## tetragonal HfO2 in P42/nmc with Ce on 12.5% of cation sites, dopants filling adjacent cation planes in sequence, normal to b of the polar phase, fully relaxed Hf28Ce4O64 supercell
DFT-HSE06 results
remark: not checked against measurements
mean optical permittivity: 4.62

## Dy-doped polar orthorhombic ZrO2 (Pca2₁) with Dy on 18.8% of cation sites and charge-compensating vacancies on 4.69% of O sites, relaxed lattice parameters and positions (zero stress), one Zr26Dy6O61 SQS, no configurational averaging
DFT-PBEsol results
remark: not checked against measurements; the polar phase is strongly distorted; a more distorted form of the stress-free polar phase is lower
mean optical permittivity: 5.25